Calculated properties

[rev-vdW-DF2] Hf2Ta3C5 (R-3m), oxygen-on-carbon substitution (site 2 of 3), x_O = 6.67%: DOS near EF (about ±0.4 eV) = 0.251 states/eV per atom
[r²SCAN] Pt4GeSi (Cmmm), neutral silicon on the germanium site, calculated in a cell of 24 atoms: DOS near EF (about ±0.4 eV) = 0.252 states/eV per atom
[r2SCAN+rVV10] GaAl5N3As3 (P3m1): DOS near EF (about ±0.4 eV) = 0.063 states/eV per atom
[PBE] Sn6Ge5Si (P1), neutral vacant germanium site (site 4 of 5), calculated in a cell of 24 atoms: DOS near EF (about ±0.4 eV) = 0.252 states/eV per atom
[r²SCAN] theta-TaN (P-6m2), zirconium-on-tantalum substitution, 1 out of 18 (remark: doubtful): DOS near EF (about ±0.4 eV) = 0.127 states/eV per atom
[rev-vdW-DF2] Hf3TaSe7Te (P3m1), neutral vacant selenium site (site 7 of 7), calculated in a cell of 36 atoms: DOS near EF (about ±0.4 eV) = 0.395 states/eV per atom
[PBE] Si2GeSn (P3m1): DOS near EF (about ±0.4 eV) = 0.111 states/eV per atom
[LDA] rock-salt VC (Fm-3m), N substituting for C, 1 in 16: DOS near EF (about ±0.4 eV) = 0.529 states/eV per atom
[PBEsol] Cs2CuF6 (Fm-3m) (remark: doubtful: the average over energy may be far from the value at the Fermi level itself, and can even change the other way): DOS near EF (about ±0.4 eV) = 0.342 states/eV per atom, spin polarization near the Fermi level = 81.13 %
[PBEsol] KFe2As2 (I4/mmm), Co substituting for Fe, 1 in 10: DOS near EF (about ±0.4 eV) = 0.757 states/eV per atom, spin polarization near the Fermi level = -45.01 %, net magnetic moment of the simulation cell (spin only) = 5.111 Bohr magnetons, max. atomic spin moment ms = 1.243 Bohr magnetons
[PBEsol] Nb4N5 (I4/m): DOS near EF (about ±0.4 eV) = 0.234 states/eV per atom
[r²SCAN] ZrOsP (P-62m), Ta substituting for Zr, 16.7% Ta: DOS near EF (about ±0.4 eV) = 0.400 states/eV per atom